Calculated properties

formula & system & theory & remark & result \\
\hline
a free-standing (100) film of 6 cation layers cut from polar orthorhombic (Pca21) ZrO2 & polar axis c, with 2 HCl taken up on each face per 26 Å² cell & r2SCAN on r2SCAN+rVV10 geometries & not checked against measurements; the bare film is only metastable & ΔE$_{ads}$ per HCl vs. the bare slab (exothermic if negative) -1.265 eV \\
unsupported 8-cation-layer (011) slab cleaved from ferroelectric o-HfO$_2$ (Pca21) & c as the polar axis, 1 O removed from each side per 37 Å² cell, 2 F added for every O removed & r2SCAN+rVV10 & not checked against measurements; includes the effect of the field from its faces' net charge; the bare film is only metastable; it may have no barrier to the lower form; only metastable & total-energy change per oxygen atom of the bare film replaced by 2 F, with uptake of HF and release of H$_2$O (exothermic if negative) -3.103 eV \\